Calculations on Sc4Zr4Pt7Cu (P4/mmm) with DFT-PBEsol yield a net magnetic moment μ of 0.0 Bohr magnetons per atom. With DFT-r2SCAN, we obtain for LiMgPd2Sb2 (P-4m2) a lowest plasma energy E_p over electric-field directions of 6.47 eV, a planar-surface α_s of 26 %, a plasmonic quality factor −ε_1/ε_2 at 633 nm of 4.13, an optical reflectivity at a wavelength of 633 nm of 86 % and a visible light transmittance of a film 10 nm thick of 78 %. Calculations on Ti3Tc3BP2 (P-62m) with DFT-r2SCAN yield a heat of formation of -1.1 eV/atom. Calculations on NbNiIn (F-43m) with r2SCAN+rVV10 yield a heat of formation of -0.2 eV/atom. Calculations on CaRu2 (Fd-3m) with DFT-r2SCAN yield a net magnetic moment μ of 0.6 Bohr magnetons per atom. Calculations on Sr2AsBr (R-3m) with DFT-r2SCAN yield a computed bandgap of 1.8 eV. Calculations on AlSbI (P-3m1) with DFT-HSE06 yield a computed minimum direct energy gap of 1.54 eV. With r2SCAN+rVV10, from the Fermi surface, we obtain for Y8C3I9 (C2/m) an average plasma frequency ω_p of 1.34 eV. Calculations on PdGa2Se4 (I4/m) with r2SCAN+rVV10 yield a calculated density of 5.70 g/cc, an energy relative to the most stable decomposition products of 17 meV/atom and a cohesive energy of 3.63 eV/atom. With DFT-r2SCAN, we obtain for CaHgGeO4 (Cmcm) a computed bandgap of 1.8 eV. With DFT-r2SCAN, we obtain for ThTiGe3 (P63/mmc) a heat of formation of -0.7 eV/atom. With DFT-r2SCAN, we obtain for Li3NbO4 (I-42m) a computed bandgap of 5.8 eV. With DFT-r2SCAN, we obtain for ZrAu2Cd (Fm-3m) a net magnetic moment μ of 0.0 Bohr magnetons per atom. With r2SCAN, with polar phonons by Feynman's polaron, we obtain for Nowotny–Juza LiZnP a phonon-renormalised electron mass (Fröhlich polaron) of 0.344 m_e. Calculations on Hg3Al2S2Br4 (P-1) with DFT-HSE06 yield a computed bandgap of 3.0 eV. With DFT-PBEsol, we obtain for LuCu3(BO3)2 (R-3) (compare: mixture) a DFT energy gap at the PBEsol level of 1.10 eV. Calculations on D4 AgSbTe2 with DFT-HSE06 yield a computed bandgap of 0.0 eV. Experimentally, AgSbTe2 (rocksalt, Fm-3m) has a band gap of 0.01 eV. With DFT (LDA), we obtain for Mg2TaCu3P4 (P-42m) (remark: without LO-TO splitting) a top zone-centre optical mode of 409 1/cm. With DFT-PBEsol, we obtain for Sc2RhIr (Fm-3m) a ρ(300 K) for 8 nm × 8 nm wire of 24.9 μΩ-cm. With r2SCAN+rVV10, we obtain for SrAgSn (P63/mmc) a ħω_p (largest principal component) of 4.04 eV and a plasma frequency spread Δω_p (max − min) of 0.18 eV. With DFT-PBEsol, we obtain for CaAlAs (I4/mmm) a calculated density of 3.75 g/cc and a DOS at E_F of 0.41 per eV per atom. With rev-vdW-DF2, we obtain for Sb2SeI (R-3m) a mean atomic volume of 33 Å³ per atom. With phonons alone in r2SCAN, at 300 K, we obtain for Li2AuIn (F-43m) an electron mean free path at 300 K of 11.1 nm. Calculations on ErRu3C (Pm-3m) with linear response in r2SCAN yield an EPC constant λ of 0.20.